Ag1 F6 Pt1 in P-31c, trigonal by HSE06 → density of states within about 0.4 eV of the Fermi level 0.586 states/eV per atom
Ni4 Rh1 in I4/mmm, tetragonal, (110) facet, 3.6 Å thick film by HSE06 (remark: doubtful: the run may have ended in a false, metastable or unconverged electronic or spin state) → work function 4.70 eV
Al4 Pt1 Ru3 in R-3m, rhombohedral, neutral Ru-on-Al antisite defect (8-fold site), supercell of 32 atoms by PBEsol+DMFT → largest lasting moment of a d shell in the paramagnet 1.183 μB, largest instantaneous moment of a d shell 1.877 μB
Au3 Cu3 Zn5 in Cm, monoclinic by PET-OMat-S (machine-learned potential) → shear modulus (Hill average) 24.60 GPa, Young's modulus (Hill average) 68.78 GPa, highest zone-centre vibration of the computed cell 179.1 cm⁻¹, energy of mixing from Au3Cu8 and Au3Zn8 in the C2/m structure -45.24 meV/atom, Poisson's ratio (Hill average) 0.398, longitudinal speed of sound in a polycrystal 3.569 km/s
Ti4MnIr, (110) film, about 8 Å thick, with Pt for the outermost Ir by HISS → density of states within about 0.2 eV of the Fermi level 0.473 states/eV per atom
In1 K2 Na1 P2 in C2/c, monoclinic, neutral K vacancy defect, supercell of 24 atoms by PBEsol (remark: doubtful: the moment doesn't fit the electron count, so bands are partly filled on this k-mesh) → net spin moment of the cell 0.667 μB, largest spin moment on one atom 0.103 μB
Cu2 S4 Si1 Zn1 in Pmn21, orthorhombic, Nb substituting for Si, sublattice concentration 1/4 by PBEsol+DMFT → largest lasting moment of a d shell in the paramagnet 0.952 μB, largest instantaneous moment of a d shell 1.766 μB
ordered Mg1.5Cd0.5SnO4 in Imm2, orthorhombic, neutral Cd-on-Mg antisite defect (6-fold site), 28-atom cell, chemical potentials of the pure elements by MACE-MPA-0 (machine-learned potential) → formation energy 3.76 eV
Si1 Ta2 in Pnma, orthorhombic by rev-vdW-DF2 → density of states within about 0.4 eV of the Fermi level 0.364 states/eV per atom
I1 La1 O4 Sb1 Y1 in I4/mmm, tetragonal by PBEsol → formation energy -2.65 eV/atom
As1 In2 Pd3 in Cmc21, orthorhombic by r²SCAN → density of states within about 0.4 eV of the Fermi level 0.414 states/eV per atom
Au5 La1 in P6/mmm, hexagonal by HISS → density of states within about 0.4 eV of the Fermi level 0.405 states/eV per atom
Al1 S8 Ta4 in F-43m, cubic by LDA → density of states within about 0.4 eV of the Fermi level 0.414 states/eV per atom
Ba2LaRuO6 in R-3, Sn substituting for Ru, 1 in 4 by r2SCANh (remark: not the ground state) → calculated widest gap near the Fermi level 1.629 eV, calculated gap between filled and empty levels 0.000 eV, net spin moment of the cell 8 μB, largest spin moment on one atom 1.695 μB
Ag1 Al1 S2 in P3m1, trigonal, Sb substituting for Al, sublattice concentration 1/9 by r²SCAN → substitution energy 3.08 eV
ordered Cd0.75Zn0.25Se0.5Te0.5 in Amm2, orthorhombic, neutral Te-on-Zn antisite defect, supercell of 32 atoms by LDA → net spin moment of the cell 1.935 μB, largest spin moment on one atom 0.941 μB
As2 Li3 Y1 in P-3m1, trigonal, (10-10) facet, 10.9 Å thick film by PET-MAD-S 1.6 (machine-learned potential) → surface energy 1.21 J/m2
Li3TaO4 in P2/c, N substituting for O (5-fold site), 1 in 16 by r²SCAN → largest spin moment on one atom 0.523 μB
Al2 In4 N1 P5 in Pm, monoclinic, Si substituting for P (site 4 of 5), sublattice concentration 1/10 by vdW-DF-cx (remark: doubtful: it includes the strain energy of another functional's geometry) → substitution energy 1.71 eV
Ga1 Hf5 in Cmmm, orthorhombic, Ge substituting for Ga, sublattice concentration 1/6 by r²SCAN → lattice constant a 4.330 Å, lattice constant b 13.37 Å, lattice constant c 4.293 Å, mean distance from the doped site to its 12 nearest neighbours 3.058 Å, change in volume per atom -0.127 %
HfTiN in P3m1, neutral Hf vacancy, 27-atom cell by SG4 → density of states within about 0.4 eV of the Fermi level 0.773 states/eV per atom
Cu2 Hg1 O4 in I41/amd, tetragonal, neutral interstitial H atom, 28-atom cell, chemical potentials of the pure elements by LDA (remark: doubtful: it includes the strain energy of another functional's geometry) → formation energy -1.42 eV
Ca1 Cu11 Si1 in P-1, triclinic, neutral Cu vacancy defect (next to 1 Ca, 12 Cu and 1 Si), 26-atom cell, chemical potentials of the pure elements by LDA (remark: doubtful: it includes the strain energy of another functional's geometry) → formation energy 1.46 eV
Co1 Ni1 Zr2 in P21/m, monoclinic by PBEsol → lowest optical phonon at the zone centre (negative if imaginary) 91.88 cm⁻¹